Within DD-PBE0 on HSE06 geometries, a vacancy–F defect pair (V_Si–F_i) in 4H-silicon carbide (4H polytype, charge 0, spin 3/2, on the hexagonal site of Si, about Cs symmetry, nucleus: C with 4 Si at 1.88 to 1.89 Å, 2.87 Å from the atom with the most spin, mean of 2 alike) (remark: a state with opposed spins is lower; not HSE06's ground state) is found to have an isotropic ¹³C hyperfine coupling constant of 5.17 MHz, a ¹³C anisotropic hyperfine parameter b (A∥ = a + 2b) of 1.40 MHz and a spin-up minus spin-down electron count in the atom's Voronoi cell of 0.038 electrons.